Computed values

Within HSE06 hybrid DFT, Ba4ZrTa2RuO12 in R-3m, No. 166 (remark: doubtful: it includes the strain energy of another functional's geometry) is found to have an energy of mixing from Ba4ZrRu3O12 and Ba4ZrTa3O12 in the R-3m structure of -180.1 meV/atom.